Crystal; Case; Method; Remark; Result
freestanding (101)-oriented ZrO2 thin film 12 cation layers thick, cut from the ferroelectric orthorhombic Pca2_1 phase; polar axis c, with 3 H2O taken up on each face and 1 × (H⁺ taken off on the positive face and H⁺ added on the negative face) per 37 Å² cell; r²SCAN+rVV10; not checked against measurements; "mean cation Bader charge in cation layer 7 (counted from the polarization's positive face) 2.68 e; mean cation Bader charge in cation layer 8 (counted from the polarization's positive face) 2.68 e; mean cation Bader charge in cation layer 9 (counted from the polarization's positive face) 2.68 e; mean cation Bader charge in cation layer 10 (counted from the polarization's positive face) 2.68 e; mean cation Bader charge in cation layer 11 (counted from the polarization's positive face) 2.68 e; mean cation Bader charge in cation layer 12 (counted from the polarization's positive face) 2.68 e"
free-standing (110) slab of monoclinic (P21/c) Hf0.5Zr0.5O2 with 8 cation layers; Hf and Zr in alternate planes, with 1 × (O replaced by 2 F) on each face per 38 Å² cell; r²SCAN+rVV10; not checked against measurements; "mean cation Bader charge in cation layer 7 (counted from the face with the higher vacuum level) 2.68 e; mean cation Bader charge in cation layer 8 (counted from the face with the higher vacuum level) 2.66 e"